Computed values

Within MEAM (force field), CSi<sub>3</sub> (#160) (biaxial ε<sub>∥</sub> = -2.4%, (0001) plane) (remark: doubtful: it relaxed to a cell whose proportions differ from the given one's by over 8%) is found to have a volume of 14.7 Å³ per atom.
LaYAl2O6 (I-42m) was studied in CHGNet 0.3.0 (machine-learned potential), where its volume equals 10.8 Å³ per atom.
Within MACE-MPA-0 (machine-learned potential), Mn<sub>6</sub>AgZnN<sub>2</sub> (#123) is found to have a volume of 11.7 Å³ per atom.
Ge<sub>2</sub>C (#156) was studied in GGA-PBEsol, where its volume equals 14.9 Å³ per atom.
TaNbTiN<sub>3</sub> (#190) was studied in GGA-PBEsol, where its volume equals 10.9 Å³ per atom.
Within GFN1-xTB (tight binding), NbW<sub>3</sub>S<sub>8</sub> (#187) (-1% [0001] uniaxial strain) is found to have a volume of 16.8 Å³ per atom.
Within GGA-PBE, CdZnO2 (Cm) (-1.5% biaxial strain in the (001) plane) is found to have a volume of 14.4 Å³ per atom.
CsYV<sub>2</sub>O<sub>6</sub> (#123) was studied in GGA-PBE, where its volume equals 12.0 Å³ per atom.